Calculated properties

compound, symmetry, case, theory, remark, result, experiment
orthorhombic O4SiZn2, Pbam, "(0 1 0) surface, 4.7 Å thick film", SevenNet-0 (machine-learned potential), -, surface formation energy 0.9 J/m², -
orthorhombic O2Si, Fddd, "neutral vacant Si site (Va_Si), supercell size: 36 atoms", DFT-PBEsol, -, net spin magnetisation per cell 3.999 Bohr magnetons; largest single-site spin moment (m_max) 0.793 Bohr magnetons, -
CsCl-type CsH, -, "(1 1 0) surface, 21.8 Å thick film", DFT-PBEsol, -, calculated E_gap 2.1 eV, CsH (Fm-3m): band gap = 4.4 eV (at zero pressure)
monoclinic ordered Zn0.25Cd0.75Se0.5S0.5, Pm, -, Stillinger-Weber (force field), -, volume 25 Å^3/atom, -
monoclinic CoFeNi, P2/m, "(0 0 1) surface, 12.3 Å thick film", EAM (force field), -, surface formation energy 1.6 J/m², -
HfTa2C3, Immm, "neutral Ta vacancy, 30-atom cell, from the pure elements", PET-MAD-S 1.6 (machine-learned potential), -, E_f 5.2 eV, -
monoclinic PdS6Ta2, C2/m, "two-dimensional crystal, 2 layers thick", rev-vdW-DF2, -, E_vac − E_F 5.6 eV, -
monoclinic AsIn3PSb, Cm, "neutral vacant In site (Va_In) (next to 2 As, 1 P and 1 Sb), supercell size: 36 atoms", DFT-PBEsol, -, average outward breathing displacement of the defect's nearest neighbours -0.406 Å; maximum host-atom displacement Δr_max 0.624 Å, -
orthorhombic Ge2Pt, Pnnm, "(0 1 0) surface, 6.3 Å thick film", PET-OMat-S (machine-learned potential), -, surface formation energy 0.9 J/m², -
rhombohedral ordered Sn0.25Si0.75, R3m, "neutral vacant Si site (Va_Si) (next to 3 Si and 1 Sn), 28-atom supercell, Si-rich conditions", DFT-r2SCAN, -, E_f 2.3 eV, -
trigonal ordered ZrS0.5SeTe0.5, P3m1, "Te-site Bi (Bi_Te) (site 2 of 2), 1 out of 8", DFT-r2SCAN, doubtful: it includes the strain energy of another functional's geometry, substitution energy E_sub 1.5 eV, -
MoTe4Ti, -, two-dimensional crystal, DFT (LDA), doubtful, E_vac − E_F 5.2 eV, -
rhombohedral CrCl3, R-3, "sheet, 1 layer", rev-vdW-DF2, doubtful, electron band mass 3.22 mₑ, -
monoclinic ordered Cd0.2Hg0.4Zn0.4Te, Cm, -, Stillinger-Weber (force field), -, lowest Γ-point phonon frequency excluding acoustic modes (imaginary reported as negative) 42.53 cm^-1, -
orthorhombic PtSiTi, Pnma, "(0 1 0) surface, 9.4 Å thick film", HSEsol, -, E_vac − E_F 4.8 eV, -
In2O3, -, "(0001) slab, approximately 10 Å thick, with Y on the outermost In sites", DFT-PBEsol, -, average distance from each atom to its closest neighbor 2.104 Å; vertical distance between the top and bottom atoms 8.316 Å; distance from a substituted site to the nearest host atom in the film 2.053 Å, -